Calculated properties

formula	space group	system	functional	remark	surface energy [J/m2]
Au2CuAl	Pmm2	(011) surface	PBEsol	-	1.1
S4Tb2Zn(011) slab	Pnma, orthorhombic	-	r2SCAN	-	0.7
AlIr2O6(101) slab	P4_2/mnm, tetragonal	-	r2SCAN	-	2.2
Ag4Au9	Fm-3m	(110) surface	r2SCAN	-	1.0
In2NSr4(100) slab	I4_1/amd, tetragonal	-	r2SCAN	-	0.6
La4Si3	I-43d	(100) surface	r2SCAN+rVV10	-	1.1
CsO3RbSn2(01-15) slab	R-3m, rhombohedral	-	r2SCAN	-	0.4
Zr3N2	R-3c	(11-20) surface	r2SCAN	-	2.4
HfSe	P-6m2	(11-22) surface	r2SCAN	-	1.6
C12HgN11O12Rb11S(001) slab	P1, triclinic	-	r2SCAN	may be polar	0.3
NZr2(221) slab	P4_2/mnm, tetragonal	-	r2SCAN	-	2.2
OTi6(0001) slab	P-31c, trigonal	-	r2SCAN	-	2.1
GaMo2N(10-13) slab	P6_3/mmc, hexagonal	-	r2SCAN	-	1.6
AlIrLa2O6(11-1) slab	P2_1/c, monoclinic	-	PBEsol	may be polar	1.6
Ga2MgMnN4(001) slab	Pmn2_1, orthorhombic	-	r2SCAN	-	1.3
Co2CuHf3InSb2(121) slab	Imm2, orthorhombic	NSP calculation	r2SCAN	may be polar	2.0
ThPtSn	F-43m	(110) surface	r2SCAN	-	1.4
hexagonal Al4C4Si(10-11) slab	-	-	r2SCAN	may be polar	2.1
Sc4Ge2AsSe	R-3m	(01-18) surface	r2SCAN	-	0.8
AsB2P(001) slab	I-42d, tetragonal	-	r2SCAN+rVV10	-	2.2
Ge2O7Sc2(10-1) slab	C2/c, monoclinic	-	r2SCAN	-	1.1
CdNa2Se2(141) slab	Ibam, orthorhombic	-	r2SCAN+rVV10	-	0.5
As5Ni2Rh2(0001) slab	P-6m2, hexagonal	NSP calculation	r2SCAN	-	0.8
Ti2Co3Si	P63/mmc	(11-20) surface	r2SCAN	-	2.6